Computed values

* ZnTe, phosphorus at the zinc position (PZn), q = +1: r2SCAN isotropic on-site force constant of P 5.5 eV/Å²
* bixbyite In2O3, phosphorus at the oxygen position (PO), charge state +3, P relaxed off-center, resembling an interstitial–vacancy pair: r2SCAN on-site force constant of P along the softest direction 16.3 eV/Å², on-site force constant of P along the intermediate principal axis 25.3 eV/Å², on-site spring constant k_max of phosphorus in the direction of greatest stiffness 32.5 eV/Å²